Within DFT (LDA), Cd<sub>5</sub>Zn<sub>2</sub>S<sub>7</sub> [R3m, No. 160] is found to have a hole mass (harmonic mean over directions) of 0.307 m_e.
Ba<sub>2</sub>YPaO<sub>6</sub> [Fm-3m, No. 225] (pressure: 10 GPa) was studied in DFT-r2SCAN (remark: doubtful), where its hole mass (harmonic mean over directions) equals 0.947 m_e.